First-principles data

Task: estimate the r2SCAN on HSE06 geometries result for Si_Al-Zr_Al in α-Al₂O₃ (space group R3̄c, #167) (charge -1, spin 1/2, about C1 symmetry, nucleus: O with 2 Al at 1.71 to 1.75 Å and 1 Zr at 2.11 Å, 2.11 Å from the atom with the most spin) (remark: this charge is never the stable one; in a test radical the isotropic part was over 25% off the all-electron value).
Answer: isotropic hyperfine interaction with the oxygen-17 nucleus -12.1 MHz and A_dip(¹⁷O) (A∥ = A_iso + 2A_dip) -7.25 MHz

Task: estimate the PBEsol on HSE06 geometries result for As_Si-B_C in 4H-SiC (4H polytype, charge +1, spin 1/2, on the quasi-cubic site of C and the quasi-cubic site of Si, about C1 symmetry, nucleus: Si with 3 C at 1.87 to 1.91 Å and 1 B at 1.98 Å, 1.98 Å from the atom with the most spin) (remark: probably depends on the cell's size).
Answer: Voronoi atomic spin population ρ 0.037 electrons